With r²SCAN, we obtain for triclinic Zn<sub>5</sub>S<sub>3</sub>TeSe (P1) (remark: doubtful: it includes the strain energy of another functional's geometry) an energy of mixing from Zn5S3Se2 and Zn5S3Te2 in the C2 structure of 4.023 meV/atom.
Calculations on trirutile-type MgBi<sub>2</sub>O<sub>6</sub> with PBEsol yield a shear modulus (Hill average) of 63.58 GPa, a Young's modulus (Hill average) of 164.6 GPa, an elastic constant C11 of 162.7 GPa, an elastic constant C12 of 112.9 GPa, an elastic constant C13 of 99.27 GPa and an elastic constant C33 of 279.0 GPa.
When Sc2Se3 (Fddd) is measured, the band gap is 2.13 eV. With HSE06, we obtain for orthorhombic scandium(III) selenide (Pnma) a theoretical smallest direct gap of 0.970 eV.
Calculations on monoclinic Fe<sub>6</sub>Co<sub>4</sub>NiPt (C2/m) with EAM (force field) (remark: doubtful: it relaxed to a cell whose proportions differ from the given one's by over 8%) yield a volume of 11.4 Å³/atom.
With HSE06, we obtain for a neutral Rb-on-Cs antisite in CsRbH2 (R-3m) (28-atom cell) a theoretical widest gap near the Fermi level of 3.521 eV and a theoretical gap between filled and empty levels of 3.521 eV.
With r²SCAN, we obtain for the rhombohedral CdZnSe<sub>2</sub>(11-20) surface (R3m) (4.1 Å thick film) an ionization potential of 6.06 eV.
Calculations on the rhombohedral PtHg<sub>2</sub>GaPb<sub>2</sub>(11-20) surface (R-3m) (4.7 Å thick film) with SevenNet-0 (machine-learned potential) yield a surface energy of 0.26 J/m2.
In experiments on bulk SiC (3C, F-43m), the band gap is 2.2 eV (bulk). Calculations on the 3C-silicon carbide(110) surface (F-43m) (12.3 Å thick hydrogen-passivated film) with PBE0@PBE yield a theoretical band gap of 3.38 eV.
Calculations on neutral antisite Te on the Se sublattice (Te<sub>Se</sub>) (3-fold site) in a sheet of GeSb<sub>2</sub>Se<sub>2</sub>Te<sub>2</sub> (supercell of 28 atoms) with RPBE (remark: doubtful) yield an electron affinity of 5.07 eV.
With LDA, we obtain for a freestanding sheet of o-silicon phosphide (2L) an electron affinity of 4.30 eV.
Calculations on a neutral In vacancy defect (Vac<sub>In</sub>) (11-fold site) in hexagonal In<sub>2</sub>Bi (P-6m2) (supercell of 27 atoms) with r²SCAN yield a density of states within about 0.4 eV of the Fermi level of 0.446 states/eV per atom.
Calculations on the tetragonal Mo<sub>2</sub>Ga<sub>5</sub>(100) surface (P4/mbm) (13.7 Å thick film) with PBE yield a work function of 4.47 eV.